orthorhombic gold difluoride [Cmce]; HSE03; computed energy band gap 0.00 eV
InGa6P7 [I-4m2], on the lattice of InGa6As7; GW (G0W0 from r²SCAN); computed energy band gap 1.53 eV